DFT results

Zn_Al substitution at the Σ3 (112)[1-10] STGB in CsCl-type NiAl, areal solute density 1.24 atoms/nm² | r²SCAN (remark: not checked against measurements) | minimum E_seg with respect to an equivalent bulk NiAl site (negative if bound) -0.19 eV
migration of the N atom deeper into C54-type TiSi₂ at its Si-terminated (111) surface, axes a < b < c, 1.5 N atoms/nm², from its most stable site on the surface to that up to 2.15 Å deep | BEEF-vdW + harmonic transition-state theory on rescaled rev-vdW-DF2 geometries and vibrations (remark: not checked against measurements; the clean surface is partly reconstructed) | decadic logarithm of the 200 °C rate coefficient in s⁻¹ 0.4 | decadic logarithm of the 300 °C rate coefficient in s⁻¹ 2.6 | decadic logarithm of the 400 °C rate coefficient in s⁻¹ 4.1